With transition-state theory on r2SCAN+rVV10, we obtain for the reaction O-H* + Mo(PhEt)2 → O-Mo(PhEt)(PhEt·H)* (Mo(PhEt)2 = bis(ethylbenzene)molybdenum) at a full inhibitor layer of aniline (bound by aniline + OH* → C6H6N* + H2O; 4.5 per nm²), less one molecule per cell, on a-Al₂O₃ (7.2 OH/nm²) (in-plane cell area 1.11 nm², pressure of the gas 10 Pa) (remark: not checked against measurements; from a constrained structure, not a true saddle; one patch of a glass that a learned potential made; the final products' energy is unknown; the slab has a lower form; with estimated vibrations) a log10 of the net turnover frequency in s⁻¹ at 150 °C, neglecting competing reactions of -74.3, a log10 of the net turnover frequency in s⁻¹ at 250 °C, neglecting competing reactions of -60.6 and a log10 of the net turnover frequency in s⁻¹ at 350 °C, neglecting competing reactions of -51.2.

Calculations on tricarbonyl(trimethylenemethane)ruthenium adsorbed on a full inhibitor layer of butanethiol (bound by BuSH → C4H9S* + ½ H2; 5.7 per nm²) on bare ruthenium(0001) (simulation cell cross-section 1.57 nm²) with r2SCAN+rVV10 yield a d_min(C_molecule–H_inhibitor) of 2.79 Å, a vertical distance of the precursor's Ru above the undisturbed layer's highest heavy atom of 3.1 Å and a net Bader charge of the adsorbed molecule of -0.01 e.

With RPBE on rescaled r2SCAN geometries, we obtain for Ni2Si (Pnma) (remark: not checked against measurements) an area-normalised bulk conductance in the ballistic limit ([010] direction, 300 K) of 0.645 ×10¹⁵ S/m².

With r2SCAN+rVV10//rev-vdW-DF2, we obtain for the loss of one H atom from adsorbed CH₃CHCHC to the Ni(111) surface, leaving CH₂CHCHC* and H* (remark: not checked against measurements) a ΔE_r (each adsorbed species calculated separately) of -0.47 eV.

With rev-vdW-DF2, we obtain for a 5-layer stack of MoS2 in AbA BcB CbC BcB CbC stacking (stacking listed bottom to top, anions in uppercase) (remark: not checked against measurements) an interlayer distance between the facing atomic planes of layers 1 and 2 from the bottom of 3.017 Å, an interlayer distance between the facing atomic planes of layers 2 and 3 from the bottom of 3.041 Å, an interlayer distance between the facing atomic planes of layers 3 and 4 from the bottom of 3.041 Å and an interlayer distance between the facing atomic planes of layers 4 and 5 from the bottom of 3.042 Å.

With vdW-DF2, we obtain for SiCl₂ on clean Mo(110) (coverage 0.89 per nm², reacted: split into Si (on Mo) and 2 × Cl (on Mo), 2 Si-Cl bonds opened) (remark: the same calculation in r2SCAN+rVV10 missed its lab check; other products may be lower) an energy change on reactive adsorption of the gas-phase molecule (negative if exothermic) of -4.10 eV.

Calculations on a Ti atom (bonded to 4 O) of gaseous tetraisopropoxotitanium (Ti(OiPr)4) (one molecule in free space) with HSE06 ΔSCF on r2SCAN+rVV10 geometries (remark: its calibration, in a metal, may not carry over; less sure for a transition metal in a compound) yield a Ti 2p3/2 CEBE (vs. vacuum, calibrated to one measured line) of 462.47 eV.

With r2SCAN+rVV10, we obtain for a ferroelectric Pca2_1 Hf₀.₅Zr₀.₅O₂(001) film sandwiched between W(110) electrodes under short-circuit conditions (bcc tungsten constrained to the film's in-plane cell, ordered alloy 8 cationic layers thick held at +2% biaxial strain, one domain, sharp interfaces, polarization defined against the cubic fluorite parent) (remark: not checked against measurements) an internal electric field along the film normal (positive along the polarization) of 2.0 MV/cm.